First-principles data

compound  case  theory  remark  stiffness tensor element c44 [GPa]  stiffness tensor element c55 [GPa]  stiffness tensor element c66 [GPa]
polar Pca2₁ orthorhombic ZrO2  single-domain (101) epitaxial film at +1% in-plane biaxial strain, 1 ∥ long axis, 3 ∥ polarization defined relative to the fluorite phase  DFT (LDA)  not checked against measurements  83  87  124
polar orthorhombic Hf0.5Zr0.5O2 (space group 29) with a cation-site Ti fraction of 6.25%  Hf15Zr15Ti2O64 SQS (one configuration), (111) film, in-plane strain -2% biaxial, single domain, long axis labelled 1, polarization axis labelled 3 with its sense taken from the fluorite parent  r2SCAN+rVV10  not checked against measurements  94  101  141
Hf0.5Zr0.5O2, polar orthorhombic Pca21 structure, O sublattice 3.12% vacant with no charge compensation  Hf16Zr16O62 SQS (one configuration), (001) film, in-plane strain 0% biaxial, single domain, long axis labelled 1, polarization axis labelled 3 with its sense taken from the fluorite parent  DFT (LDA)  not checked against measurements  91  98  137
polar orthorhombic (Pca21) ZrO2 with Sr on 3.12% of the cation sites and compensating vacancies on 1.56% of the O sites  (001) film at +2% biaxial strain, one quasi-random Zr31SrO63 cell, single domain, axis 1 the long one and 3 along the polarization as counted from fluorite  r2SCAN+rVV10  not checked against measurements  78  62  91
Sc/Nb co-substituted Pca2₁ ZrO2 (Sc on 3.12% of cation sites, Nb on 3.12% of cation sites)  fully relaxed (zero stress), one Zr30ScNbO64 SQS realization, single ferroelectric domain, Voigt axes 1 ∥ long lattice vector and 3 ∥ P counted from fluorite  r2SCAN+rVV10  not checked against measurements  87  89  125
La-substituted polar orthorhombic ZrO2 with La on 6.25% of cation sites and 1.56% of the O sites vacant to compensate it  Zr30La2O63 SQS (one configuration), (001) film, in-plane strain -2% biaxial, single domain, long axis labelled 1, polarization axis labelled 3 with its sense taken from the fluorite parent  DFT (LDA)  not checked against measurements  82  86  124
La-substituted polar orthorhombic Hf0.5Zr0.5O2 with La on 6.25% of cation sites and 1.56% of the O sites vacant to compensate it  Hf15Zr15La2O63 SQS (one configuration), (001) film, in-plane strain -2% biaxial, single domain, long axis labelled 1, polarization axis labelled 3 with its sense taken from the fluorite parent  DFT-PBEsol  not checked against measurements  83  84  123
polar orthorhombic (Pca2_1) HfO2, Sn on 3.12% of cation sites, uncompensated O vacancies on 1.56% of O sites  fully relaxed (zero stress), one Hf31SnO63 SQS realization, single ferroelectric domain, Voigt axes 1 ∥ long lattice vector and 3 ∥ P counted from fluorite  r2SCAN+rVV10  not checked against measurements  93  93  130
polar orthorhombic (Pca21) ZrO2 with Gd on 12.5% of the cation sites and compensating vacancies on 3.12% of the O sites  stress-free, one quasi-random Zr28Gd4O62 cell, single domain, axis 1 the long one and 3 along the polarization as counted from fluorite  DFT (LDA)  not checked against measurements; a more distorted form of the stress-free polar phase is lower  64  65  97
polar orthorhombic (Pca21) Hf0.5Zr0.5O2 with Ba on 3.12% of the cation sites and compensating vacancies on 1.56% of the O sites  (111) film at +2% biaxial strain, one quasi-random Zr16Hf15BaO63 cell, single domain, axis 1 the long one and 3 along the polarization as counted from fluorite  DFT (LDA)  not checked against measurements  82  74  107
polar orthorhombic (Pca21) ZrO2 with Si on 6.25% of the cation sites  (111) film at +1% biaxial strain, one quasi-random Zr30Si2O64 cell, single domain, axis 1 the long one and 3 along the polarization as counted from fluorite  DFT (LDA)  not checked against measurements  74  -3  86
charge-compensated Al/Ce co-doped polar orthorhombic HfO2 (Pca2_1) with Al on 6.25% and Ce on 3.12% of cation sites and vacancies on 1.56% of O sites  fully relaxed (zero stress), one Hf29Al2CeO63 SQS realization, single ferroelectric domain, Voigt axes 1 ∥ long lattice vector and 3 ∥ P counted from fluorite  DFT (LDA)  not checked against measurements  85  72  119
Sc-substituted polar orthorhombic Hf0.5Zr0.5O2 with Sc on 6.25% of cation sites and 1.56% of the O sites vacant to compensate it  Hf15Zr15Sc2O63 SQS (one configuration), (001) film, in-plane strain +3% biaxial, single domain, long axis labelled 1, polarization axis labelled 3 with its sense taken from the fluorite parent  DFT (LDA)  not checked against measurements  79  66  95
Al-substituted polar orthorhombic Hf0.75Zr0.25O2 with Al on 12.5% of cation sites and 3.12% of the O sites vacant to compensate it  fully relaxed (zero stress), one Hf21Zr7Al4O62 SQS realization, single ferroelectric domain, Voigt axes 1 ∥ long lattice vector and 3 ∥ P counted from fluorite  hybrid DFT (HSE06)  not checked against measurements  82  24  78
polar orthorhombic ZrO2 (space group 29) with a cation-site Ge fraction of 6.25%  Zr30Ge2O64 SQS (one configuration), (111) film, in-plane strain +1% biaxial, single domain, long axis labelled 1, polarization axis labelled 3 with its sense taken from the fluorite parent  r2SCAN+rVV10  not checked against measurements  78  52  92
Pb-substituted polar orthorhombic ZrO2 with Pb on 6.25% of cation sites and 3.12% of the O sites vacant to compensate it  fully relaxed (zero stress), one Zr30Pb2O62 SQS realization, single ferroelectric domain, Voigt axes 1 ∥ long lattice vector and 3 ∥ P counted from fluorite  DFT (r2SCAN)  not checked against measurements  80  73  98